| compound | space group | theory | remark | result |
|---|---|---|---|---|
| TlGa$_{3}$Al$_{2}$N$_{6}$ | P3m1 | SevenNet-0 (machine-learned potential) | - | VRH shear modulus G 73.04 GPa; VRH-averaged elastic modulus E 190.2 GPa; elastic stiffness c11 265.8 GPa; elastic stiffness c12 117.5 GPa; elastic stiffness c13 92.79 GPa; elastic stiffness c33 302.5 GPa |
| K$_{2}$Ba$_{2}$GaBO$_{6}$ | Cm | DFT-PBEsol | doubtful | hole conductivity effective mass (directional harmonic mean) 4.794 m0 |